Simulation summary

When single Ta atom on freestanding 1H-WS2 monolayer with an S divacancy formed by removing the top and bottom S atoms of one column is calculated with RPBE on r²SCAN+rVV10 geometries (remark: not checked against measurements), the penetration barrier through the sheet from the landing site is 4.50 eV.
We ran rev-vdW-DF2 on r²SCAN+rVV10 geometries on single In atom on freestanding 1H-WSe2 monolayer with two adjacent Se vacancies in the top Se layer (remark: not checked against measurements) and found that its energy barrier for penetration through the sheet from above, measured from the landing site is 4.69 eV and its activation energy for passing through the sheet from below, starting from the landing site is 3.95 eV.
We ran r²SCAN+rVV10 on single Li atom on freestanding 1H-WS2 monolayer with an S divacancy formed by removing the top and bottom S atoms of one column (remark: not checked against measurements; the path crosses beside the opening) and found that its penetration barrier through the sheet from the landing site is 5.10 eV.
We ran RPBE on r²SCAN+rVV10 geometries on one Cu atom on free-standing graphene with a single C vacancy under 4% biaxial tensile strain (remark: not checked against measurements; leaving the opening costs more) and found that its penetration barrier through the sheet from the landing site is 0.70 eV.
When lone Ti atom on a substrate-free pristine 1T-HfS2 single layer is calculated with RPBE on r²SCAN+rVV10 geometries (remark: not checked against measurements; assumes that the spin changes freely), the penetration barrier through the sheet from the landing site is 2.95 eV.
We ran r²SCAN+rVV10 on lone silver atom on a free-standing one-layer 1T-ZrS2 membrane with one missing S atom in the top face (remark: not checked against measurements) and found that its energy barrier for penetration through the sheet from above, measured from the landing site is 2.87 eV and its activation energy for passing through the sheet from below, starting from the landing site is 1.45 eV.
We ran rev-vdW-DF2 on r²SCAN+rVV10 geometries on one Cu atom on free-standing pristine monolayer 1H-MoS2, at 2% biaxial tension (remark: not checked against measurements) and found that its penetration barrier through the sheet from the landing site is 3.26 eV.
We ran RPBE on r²SCAN+rVV10 geometries on one Pd atom on free-standing single-layer 1H-MoS2 with a lone substitutional Re on one Mo position (remark: not checked against measurements) and found that its penetration barrier through the sheet from the landing site is 5.06 eV.
We ran rev-vdW-DF2 on r²SCAN+rVV10 geometries on single gold adatom on suspended monolayer InSe without defects (remark: not checked against measurements; may not be converged; a trap on the path costs more to leave) and found that its penetration barrier through the sheet from the landing site is 0.49 eV.
We ran rev-vdW-DF2 on r²SCAN+rVV10 geometries on one Ti atom on free-standing pristine monolayer MoS2 in the 1H phase, under 6% biaxial tension (remark: not checked against measurements; may not be converged; a trap on the path costs more to leave; the highest hop lies on one face, not in the crossing) and found that its penetration barrier through the sheet from the landing site is 0.52 eV.
When one Al atom on free-standing monolayer 1H-WS2 with one S vacancy in the upper face is calculated with HSE06+rVV10 on r²SCAN+rVV10 geometries (remark: not checked against measurements; assumes that the spin changes freely), the energy barrier for penetration through the sheet from above, measured from the landing site is 4.93 eV and the activation energy for passing through the sheet from below, starting from the landing site is 4.15 eV.
We ran r²SCAN+rVV10 on W adatom on free-standing graphene with a hexavacancy (one six-membered ring missing) whose 6 rim atoms are replaced by O (remark: not checked against measurements; assumes that the spin changes freely) and found that its penetration barrier through the sheet from the landing site is 0.99 eV.